Calculated properties

## cubic AlNi3 [Pm-3m, No. 221], randomly distributed O interstitials, defect-to-lattice-site ratio 5.8:100, initial spin moments aligned parallel, no thermal displacements, directional average
PBEsol + Kubo-Greenwood results
remark: not checked against measurements; any ferromagnetism of this host is weak, and may not be real
spin-resolved residual resistivity for spin aligned with the starting magnetization: 320 micro-ohm cm
spin-resolved residual resistivity for spin opposite to the starting magnetization: 200 micro-ohm cm